First-principles data

## the reaction cyclo[C(CCH)CHCHCHCHCH]* → cyclo[C(CCH)CCHCHCHCH]* + H* on Mo(110) precovered with 10.7 O per nm², 1.12 nm² cell
harmonic transition-state theory on rev-vdW-DF2 results
remark: this method missed its lab check on clean surfaces' barriers; the layer rearranges into a higher form than its reference, and a lower one may exist; the layer has a lower arrangement that the search missed
log10(k_f/s⁻¹) at 200 °C: -0.2
log10(k_f/s⁻¹) at 300 °C: 2.1
log10(k_f/s⁻¹) at 400 °C: 3.8

## formation of 2 H* from H2* on Ru(0001) carrying 1.3 EtCp groups/nm², periodic surface cell of 1.59 square nanometres
harmonic transition-state theory on rev-vdW-DF2 results
remark: this method missed its lab check on clean surfaces' barriers; an adsorbed state may be short-lived
log10(k_f/s⁻¹) at 200 °C: 13.0
log10(k_f/s⁻¹) at 300 °C: 13.1
log10(k_f/s⁻¹) at 400 °C: 13.1